Computed values

Calculations on V2MoB4 (space group Immm) with hybrid DFT (HSE06) yield a mean density of states in a window of roughly ±0.4 eV centred on EF of 0.303 states/eV per atom. Calculations on Ga_Al in cubic Laves phase LaAl2 (1 of 16 replaced) with hybrid DFT (HSE06) yield a mean density of states in a window of roughly ±0.4 eV centred on EF of 0.461 states/eV per atom.